* Ru in P63/mmc, surface step with line direction [-12-10] on the (10-10) plane, average over 10-fold coordinated Ru atoms (cutoff 3.15 Å) on the unreconstructed (40-41) vicinal surface, monolayer-high steps, 16.9 Å wide terraces with closely spaced top two planes, PBEsol minimum-energy edge termination with 8-fold coordinated Ru as its least coordinated atom: PBEsol outward displacement from the bulk site (normal to the vicinal surface) -0.01 Å, mean change in its bond lengths from the bulk -0.7 %, centre of its occupied d states (relative to the Fermi level) -3.02 eV
* RuAl in Pm-3m, step (edge ∥ [011]) on the (100) surface (Al termination), from the stepped (6 -1 1) surface with 12.6 Å wide terraces, stoichiometric unreconstructed steps one layer high, edge termination most favoured by PBEsol at the middle of the chemical potential range, with 6-coordinate Al as its most undercoordinated atom, evaluated for 6-coordinate Al (neighbours counted to 3.09 Å): PBEsol outward displacement from the bulk site (normal to the vicinal surface) -0.29 Å, mean change in its bond lengths from the bulk -1.5 %
* MoSi2 in I4/mmm, (112) surface, C11b structure, 15.7 Å slab, relaxed in the 1×1 cell, cut between atomic planes 0.67 Å apart, with Si outermost on both sides, for the outermost Si atom: r²SCAN outward displacement from the bulk site 0.05 Å, lateral displacement from the bulk site 0.37 Å, Bader charge -0.14 e, shortest Si-Si distance 2.347 Å
* W in Im-3m, surface step with line direction [001] on the (110) plane, unreconstructed monolayer-high step modeled by a (210) vicinal slab with 6.7 Å terraces, at the W site having 10 neighbors within a radius of 3.28 Å: PBEsol outward displacement from the bulk site (normal to the vicinal surface) -0.06 Å, mean change in its bond lengths from the bulk -1.6 %, centre of its occupied d states (relative to the Fermi level) -2.57 eV
* Pt in Fm-3m, kink on the close-packed B-type step (triangular microfacet) on the (111) surface, unreconstructed kinked (17 19 9) surface with 8.0 Å terraces and a kink every 12.5 Å, mean over Pt sites with CN = 9 (r_cut = 3.32 Å): PBEsol outward displacement from the bulk site (normal to the vicinal surface) 0.01 Å, mean change in its bond lengths from the bulk -0.9 %, centre of its occupied d states (relative to the Fermi level) -2.85 eV
* TiAl3 in I4/mmm, (001) slab, D022 structure, 17.1 Å slab, relaxed in the 1×1 cell, cut between atomic planes 2.14 Å apart, with Al outermost on one side and Ti and Al on the other, on the side cut with Ti and Al outermost, for the Ti atom 0.27 Å below the outermost atom: r²SCAN (remark: r2SCAN probably overstates the clean faces' magnetism) outward displacement from the bulk site -0.38 Å, lateral displacement from the bulk site 2.70 Å, Bader charge 0.74 e, shortest Ti-Al distance 2.675 Å
* NiAl in Pm-3m, step along [1-11] on the (110) surface, unreconstructed, one layer high, from the vicinal (5 4 -1) surface with terraces 10.5 Å wide, mean over the Ni atoms with 10 neighbours within 2.98 Å: PBEsol outward displacement from the bulk site (normal to the vicinal surface) -0.12 Å, mean change in its bond lengths from the bulk -1.8 %, centre of its occupied d states (relative to the Fermi level) -1.99 eV
* Rh in Fm-3m, step along [011] on the (100) surface, unreconstructed, one layer high, from the vicinal (11 -1 1) surface with terraces 14.7 Å wide, mean over the Rh atoms with 8 neighbours within 3.20 Å: PBEsol outward displacement from the bulk site (normal to the vicinal surface) -0.08 Å, mean change in its bond lengths from the bulk -1.1 %, centre of its occupied d states (relative to the Fermi level) -2.41 eV
* AuAl2 in Fm-3m, (100) slab, fluorite-type structure, 18.0 Å slab, relaxed in the 1×1 cell, cut between atomic planes 1.50 Å apart, with Al outermost on one side and Au on the other, on the side cut with Al outermost, for the outermost Al atom: r²SCAN outward displacement from the bulk site -0.02 Å, lateral displacement from the bulk site 0.00 Å, Bader charge 0.95 e, shortest Al-Au distance 2.575 Å
* WSe2 in P63/mmc, (0001) surface, 2H polytype, 26.3 Å slab, relaxed in the 1×1 cell, cut between atomic planes 3.25 Å apart, with Se outermost on both sides, for the W atom 1.66 Å below the outermost atom: r2SCAN+rVV10 outward displacement from the bulk site 0.00 Å, lateral displacement from the bulk site 0.00 Å, Bader charge 1.14 e, shortest W-Se distance 2.531 Å
* CoSi2, B step (close-packed, with a triangular microfacet) on the (111) surface, fluorite structure, unreconstructed, terrace ending in a whole Si-Co-Si layer, one layer high, from the vicinal (110) surface with terraces 4.3 Å wide, lowest-energy edge termination in PBEsol at midway chemical potentials, whose least coordinated atom is Co with 6 neighbours, stoichiometric, mean over the Si atoms with 7 neighbours within 2.76 Å: PBEsol outward displacement from the bulk site (normal to the vicinal surface) -0.05 Å, mean change in its bond lengths from the bulk -0.8 %
* WSi2, surface step with line direction [3-31] on the (110) plane, C11b structure, unreconstructed, one layer high, from the vicinal (4 3 -3) surface with terraces 7.9 Å wide, mean over the Si atoms with 8 neighbours within 3.13 Å: PBEsol outward displacement from the bulk site (normal to the vicinal surface) 0.01 Å, mean change in its bond lengths from the bulk -0.3 %
* LiNbO3 in R3c, (11-20) slab, LiNbO3-type structure, 15.4 Å slab, relaxed in the 1×1 cell, a corrugated cut whose sides interlock by 0.73 Å, with O outermost on both sides, for the O atom 1.54 Å below the outermost atom: r²SCAN (remark: a lower structure may be missing) outward displacement from the bulk site 0.75 Å, lateral displacement from the bulk site 0.22 Å, Bader charge -1.31 e, shortest O-Li distance 1.993 Å
* TiO2 in P42/mnm, (100) slab, rutile structure, 18.4 Å thick slab, O-terminated on both sides, relaxed in a (1×1) surface cell, cleaved between atomic planes 0.50 Å apart, O atom 1.77 Å below the topmost atom: r²SCAN outward displacement from the bulk site 0.07 Å, lateral displacement from the bulk site 0.19 Å, Bader charge -1.20 e, shortest O-Ti distance 1.851 Å
* Mo in Im-3m, surface step with line direction [-111] on the (211) plane, unreconstructed monolayer-high step modeled by a (523) vicinal slab with 11.1 Å terraces, site-averaged over Mo having 8 neighbors within a radius of 3.25 Å: PBEsol outward displacement from the bulk site (normal to the vicinal surface) -0.19 Å, mean change in its bond lengths from the bulk -2.8 %, centre of its occupied d states (relative to the Fermi level) -2.20 eV
* Co in P63/mmc, (0001) surface, 15.9 Å slab, relaxed in the 1×1 cell, cut between atomic planes 1.98 Å apart, for the Co atom 1.93 Å below the outermost atom: PBEsol outward displacement from the bulk site 0.02 Å, lateral displacement from the bulk site 0.00 Å, Bader charge 0.02 e, shortest Co-Co distance 2.395 Å, atomic magnetic moment 1.66 μB
* Al3Sc, open [11-2] step on the (111) surface, L12 structure, unreconstructed, one layer high, from the vicinal (243) surface with terraces 8.6 Å wide, second lowest-energy edge termination in PBEsol at midway chemical potentials, whose least coordinated atom is Al with 6 neighbours, with 0.33 fewer Sc atoms per period than the crystal and its terraces would have, for the Sc atom with 10 neighbours within 3.46 Å: PBEsol outward displacement from the bulk site (normal to the vicinal surface) 0.06 Å, mean change in its bond lengths from the bulk 0.3 %, centre of its occupied d states (relative to the Fermi level) -1.43 eV
* CaF2 in Fm-3m, (211) slab, fluorite phase, 15.5 Å slab model, atomic positions optimized in a (1×1) cell, cleaved between atomic layers separated by 1.11 Å, each face exposing calcium and fluorine, for the fluorine lying 2.18 Å deeper than the outermost atom: r²SCAN (remark: may depend on the slab's thickness) outward displacement from the bulk site -0.03 Å, lateral displacement from the bulk site 0.03 Å, Bader charge -0.85 e, shortest F-Ca distance 2.311 Å
* TiN in Fm-3m, step along [011] on the (100) surface, unreconstructed, one layer high, from the vicinal (7 -1 1) surface with terraces 10.4 Å wide, lowest-energy edge termination in PBEsol at midway chemical potentials, whose least coordinated atom is N with 3 neighbours, with 0.5 more N atoms per period than the crystal and its terraces would have, for the N atom with 3 neighbours within 2.53 Å: PBEsol outward displacement from the bulk site (normal to the vicinal surface) -0.12 Å, mean change in its bond lengths from the bulk -8.4 %
* Cu in Fm-3m, close-packed ledge of type A, with a fourfold microfacet, on (111)-oriented surfaces, unreconstructed monolayer-high step modeled by a (557) vicinal slab with 12.4 Å terraces, at the Cu site having 7 neighbors within a radius of 3.03 Å: PBEsol outward displacement from the bulk site (normal to the vicinal surface) -0.13 Å, mean change in its bond lengths from the bulk -1.8 %, centre of its occupied d states (relative to the Fermi level) -2.42 eV
* Ir in Fm-3m, surface step with line direction [010] on the (100) plane, unreconstructed monolayer-high step modeled by a (701) vicinal slab with 13.4 Å terraces, at the Ir site having 6 neighbors within a radius of 3.25 Å: PBEsol outward displacement from the bulk site (normal to the vicinal surface) -0.17 Å, mean change in its bond lengths from the bulk -3.4 %, centre of its occupied d states (relative to the Fermi level) -2.72 eV
* NiSi2, close-packed ledge of type A, with a fourfold microfacet, on (111)-oriented surfaces, fluorite structure, unreconstructed, terrace ending in a whole Si-Ni-Si layer, one layer high, from the vicinal (113) surface with terraces 5.5 Å wide, third lowest-energy edge termination in PBEsol at midway chemical potentials, whose least coordinated atom is Ni with 4 neighbours, with 1 fewer Si atom per period than the crystal and its terraces would have, mean over the Si atoms with 9 neighbours within 2.80 Å: PBEsol outward displacement from the bulk site (normal to the vicinal surface) -0.03 Å, mean change in its bond lengths from the bulk -0.6 %
* Ag in Fm-3m, (100) slab, Ag atom 2.00 Å beneath the top atom of a relaxed 1×1 slab, 16.4 Å thick, cleaved across a 2.05 Å interlayer gap: r²SCAN outward displacement from the bulk site -0.01 Å, lateral displacement from the bulk site 0.00 Å, Bader charge 0.02 e, shortest Ag-Ag distance 2.868 Å
* SiC in P63mc, (01-12) slab, 4H crystal, slab t = 16.5 Å, relaxation in the 1×1 surface unit cell, C/C termination from dividing one atomic plane between the two sides, Si 1.01 Å deeper than the top atom on one of the two faces: r²SCAN (remark: may depend on the slab's thickness) outward displacement from the bulk site (the lower of its 2 distinct values) -0.15 Å, outward displacement from the bulk site (the higher of its 2 distinct values) 0.05 Å, lateral displacement from the bulk site (the lower of its 2 distinct values) 0.05 Å, lateral displacement from the bulk site (the higher of its 2 distinct values) 0.82 Å, Bader charge (the lower of its 2 distinct values) 1.44 e, Bader charge (the higher of its 2 distinct values) 2.02 e